According to DFT (PBEsol), β-cuprous aluminate has an elastic Debye temperature θD of 459.5 K.

According to DFT (PBEsol), GeHfO8Ti2 (space group C2/m) has an elastic Debye temperature θD of 646.1 K.

According to DFT-LDA, ordered Si0.5Ge0.125Sn0.375 (space group Amm2) has an elastic Debye temperature θD of 348.8 K.

At the DFT (PBEsol) level, Cu2SnSr (space group R-3m) shows an elastic Debye temperature θD of 250.5 K.

At the DFT (PBEsol) level, Be2S2Te3Zn3 (space group R3m) shows an elastic Debye temperature θD of 292.9 K.

At the DFT (PBEsol) level, Ti3NbC3N (space group Amm2) shows an elastic Debye temperature θD of 908.2 K.

At the rigid-ion Morse (force field) level, ordered Ba0.5Sr0.5ZrO3 (space group I-42m) shows an elastic Debye temperature θD of 558.0 K.

At the DFT (PBEsol) level, sodium thioarsenate (space group Pmn2_1) shows an elastic Debye temperature θD of 174.0 K.

According to r2SCAN meta-GGA, AlIr2Mo (space group P4/mmm) has an elastic Debye temperature θD of 465.6 K.

At the DFT (PBEsol) level, Ag2Cl6NaSc (space group R3) shows an elastic Debye temperature θD of 178.9 K.

At the HSE06 hybrid DFT level, C2Ta2Ti (space group Immm) shows an elastic Debye temperature θD of 472.3 K.

At the DFT (PBEsol) level, LuNb2O8Y (space group Cm) shows an elastic Debye temperature θD of 350.7 K.